Q: What does transition-state theory on optB88-vdW//r²SCAN+rVV10 give for methanesulfonic acid adsorbed on a-Si$_3$N$_4$ with an areal density of 4.3 per nm² for NH$_2$ and 4.3 per nm² for NH (1.16 nm² supercell) (remark: not checked against measurements; one patch of a glass that a learned potential made; the slab has a lower form)?
A: The Arrhenius parameter E$_a$ of molecular desorption at 250 °C is 1.05 eV, the log10 k$_{des}$ (k$_{des}$ in s⁻¹) for desorption of the intact molecule at 150 °C is 5.0, the log10 k$_{des}$ (k$_{des}$ in s⁻¹) for desorption of the intact molecule at 250 °C is 7.4, the log10 k$_{des}$ (k$_{des}$ in s⁻¹) for desorption of the intact molecule at 350 °C is 9.0 and the log10 k$_{des}$ (k$_{des}$ in s⁻¹) for desorption of the intact molecule at 450 °C is 10.1.

Q: What does transition-state theory on r²SCAN+rVV10 give for trimethoxy(phenyl)silane adsorbed on methylated a-SiO$_2$ slab modeling SiOCH, bearing 2.8 Si-CH$_3$ groups and 1.4 OH groups per nm² (1.45 nm² supercell) (remark: not checked against measurements; one patch of a glass that a learned potential made; the slab may have a lower form)?
A: The Arrhenius parameter E$_a$ of molecular desorption at 250 °C is 1.01 eV, the log₁₀ of the Arrhenius prefactor for desorption of the intact molecule, in s⁻¹, at 250 °C is 19.7, the log10 k$_{des}$ (k$_{des}$ in s⁻¹) for desorption of the intact molecule at 150 °C is 7.6, the log10 k$_{des}$ (k$_{des}$ in s⁻¹) for desorption of the intact molecule at 250 °C is 9.9, the log10 k$_{des}$ (k$_{des}$ in s⁻¹) for desorption of the intact molecule at 350 °C is 11.5 and the log10 k$_{des}$ (k$_{des}$ in s⁻¹) for desorption of the intact molecule at 450 °C is 12.6.

Q: What does transition-state theory on rev-vdW-DF2//r²SCAN+rVV10 give for MoCl5 adsorbed on bare Ru(0001) surface (1.01 nm² supercell) (remark: this method missed its lab check on desorption)?
A: The Arrhenius parameter E$_a$ of molecular desorption at 250 °C is 5.12 eV, the log10 k$_{des}$ (k$_{des}$ in s⁻¹) for desorption of the intact molecule at 150 °C is -42.6, the log10 k$_{des}$ (k$_{des}$ in s⁻¹) for desorption of the intact molecule at 250 °C is -30.9, the log10 k$_{des}$ (k$_{des}$ in s⁻¹) for desorption of the intact molecule at 350 °C is -23.0 and the log10 k$_{des}$ (k$_{des}$ in s⁻¹) for desorption of the intact molecule at 450 °C is -17.3.

Task: estimate the transition-state theory on r²SCAN+rVV10 result for trimethylaluminium adsorbed on a full inhibitor layer of (dimethylamino)trimethylsilane (bound by SiMe3(NMe2) → SiC5H14N* + ½ H2; 2.0 per nm²), less one molecule per cell, on bare W(110) (1.48 nm² cell) (remark: not checked against measurements; with estimated vibrations).
Answer: Arrhenius parameter E$_a$ of molecular desorption at 250 °C 2.22 eV, log₁₀ of the Arrhenius prefactor for desorption of the intact molecule, in s⁻¹, at 250 °C 19.3, log10 k$_{des}$ (k$_{des}$ in s⁻¹) for desorption of the intact molecule at 150 °C -7.1, log10 k$_{des}$ (k$_{des}$ in s⁻¹) for desorption of the intact molecule at 250 °C -2.1 and log10 k$_{des}$ (k$_{des}$ in s⁻¹) for desorption of the intact molecule at 350 °C 1.3

Q: What does transition-state theory on ωB97M-V//r²SCAN+rVV10 give for dichlorobis(cyclopentadienyl)hafnium adsorbed on a full inhibitor layer of acetic acid (bound by AcOH + OH* → C2H3O2* + H2O; 6.7 per nm²), less one molecule per cell, on amorphous HfO$_2$ with 6.7×10¹⁴ OH/cm² (1.19 nm² supercell) (remark: not checked against measurements; a better pose may have been missed; one patch of a glass that a learned potential made; with estimated vibrations)?
A: The Arrhenius parameter E$_a$ of molecular desorption at 250 °C is 0.77 eV, the log10 k$_{des}$ (k$_{des}$ in s⁻¹) for desorption of the intact molecule at 150 °C is 8.5, the log10 k$_{des}$ (k$_{des}$ in s⁻¹) for desorption of the intact molecule at 250 °C is 10.3 and the log10 k$_{des}$ (k$_{des}$ in s⁻¹) for desorption of the intact molecule at 350 °C is 11.4.

Q: What does transition-state theory on ωB97M-V//r²SCAN+rVV10 give for H2O adsorbed on a full inhibitor layer of aniline (bound by aniline + OH* → C6H6N* + H2O; 4.5 per nm²) on amorphous Al$_2$O$_3$ with 7.2×10¹⁴ OH/cm² (1.11 nm² supercell) (remark: r2SCAN+rVV10 missed its lab check on layers' densities and losses; one patch of a glass that a learned potential made; the slab has a lower form)?
A: The Arrhenius parameter E$_a$ of molecular desorption at 250 °C is 0.79 eV, the log10 k$_{des}$ (k$_{des}$ in s⁻¹) for desorption of the intact molecule at 150 °C is 7.4, the log10 k$_{des}$ (k$_{des}$ in s⁻¹) for desorption of the intact molecule at 250 °C is 9.3, the log10 k$_{des}$ (k$_{des}$ in s⁻¹) for desorption of the intact molecule at 350 °C is 10.5 and the log10 k$_{des}$ (k$_{des}$ in s⁻¹) for desorption of the intact molecule at 450 °C is 11.3.

Q: What does transition-state theory on optB88-vdW//r²SCAN+rVV10 give for MoCl5 adsorbed on a full inhibitor layer of N,N-dimethylaniline (bound by PhNMe2 → C8H10N* + ½ H2; 2.0 per nm²), less one molecule per cell, on bare Mo(110) surface (1.54 nm² supercell) (remark: not checked against measurements; with estimated vibrations)?
A: The Arrhenius parameter E$_a$ of molecular desorption at 400 °C is 6.00 eV, the log10 k$_{des}$ (k$_{des}$ in s⁻¹) for desorption of the intact molecule at 250 °C is -39.8, the log10 k$_{des}$ (k$_{des}$ in s⁻¹) for desorption of the intact molecule at 400 °C is -26.9 and the log10 k$_{des}$ (k$_{des}$ in s⁻¹) for desorption of the intact molecule at 550 °C is -18.7.